PBE+U predicts that VCoNa2F7 (C2/m, no. 12) has a maximum site-projected spin moment of 2.800 μ_B.
DFT-LDA gives delta-GaSe (P63mc) (+1% uniaxial strain along [11-20], other dimensions held) a m_e* of 0.10 m0. As measured, unstrained GaSe (phase not stated) has an electron mass of 1.6 m_e (along c, indirect-gap conduction band minimum).